Calculated properties

Task: estimate the r2SCAN meta-GGA result for Nd2Ti4O11 (C2/c).
Answer: B/G 2.22, compressional wave velocity 6.84 km s⁻¹, transverse sound velocity 3.63 km s⁻¹, average sound speed v_avg 4.06 km s⁻¹, Debye temp. 524 K and κ_L,min 1.5 W/(m K)